Calculated properties

1. the gas-phase ion-pair formation e⁻ + NbPhCl4 → NbCl4⁻ + Ph⁺ + e⁻: B2GP-PLYP-D3(BJ)//ωB97X-D3(BJ) (remark: not checked against measurements) thermodynamic threshold (T = 0 K) 8.03 eV
2. inelastic electron scattering off gas-phase MoO2Cl2(tetrahydrofuran) yielding the ion pair MoOCl2(tetrahydrofuran)⁺ + O⁻, thf: tetrahydrofuran: ωB97M-V//ωB97X-D3(BJ) (remark: not checked against measurements) thermodynamic threshold (T = 0 K) 11.09 eV